Calculated properties

With r2SCAN+rVV10, we obtain for Rb3Cu3As2 (R-3m, rhombohedral) a density of 4.70 g/cm³, an energy above competing phases of 0 meV/atom and a cohesive energy of 2.98 eV/atom.
Calculations on BiSBr (Pnma, orthorhombic) (gap: own, wavelength: 589, thickness: 500) with PBE+D3 yield a birefringence at 589 nm of 0.503.
Calculations on Ra2ScSbO6 (Fm-3m, cubic) with HSE06 yield a calculated least direct gap of 5.06 eV.
Calculations on BaPd2P4 (I4/mmm, tetragonal) with PBEsol with the coupling to phonons yield a Sommerfeld coefficient γ of 5.47 mJ/(mol K²).
With r2SCAN, we obtain for NaCa(CN2)(N3) (P2/m, monoclinic) a density of 2.10 g/cm³, an energy above competing phases of 29 meV/atom and a cohesive energy of 4.89 eV/atom.
Calculations on BaAg2Se2 (P-3m1, trigonal) with r2SCAN+rVV10 yield a mean electron effective mass of 0.16 m_e.
Calculations on Ca3SiBr3 (Pm-3m, cubic) with PBEsol yield a formation energy of -1.4 eV/atom.
Calculations on PtSbSe (P2_13, cubic) with r2SCAN yield a volume of 22 Å³/atom.
With r2SCAN, we obtain for LiMgAuIn (F-43m, cubic) a formation energy of -0.5 eV/atom.
With r2SCAN, we obtain for La2AcNpO8 (P2_1/m, monoclinic) a calculated band gap of 1.0 eV.
With r2SCAN, we obtain for B2 LuIr (Pm-3m, cubic) a net magnetic moment of 0.0 μB/atom.
Calculations on BaSrO2 (I4_1/amd, tetragonal) with a calculation of effective masses (r2SCAN on HSE06's structure, without spin-orbit coupling) yield a distance from the holes' edge to the other spin's of 0.00 eV.